Compound	Case	Functional	Remark	Ea from the adsorbed state [eV]
bare amorphous HfO2	reaction Ru(tmm)(CO)3 → Ru(tmm)(CO)2* + CO (Ru(tmm)(CO)3 = tricarbonyl(trimethylenemethane)ruthenium), 1.19 nm² cell	ωB97M-V//r2SCAN+rVV10	r2SCAN+rVV10 missed its lab check on barriers; one patch of a glass that a learned potential made; the adsorbed molecule has a nearly broken bond	1.30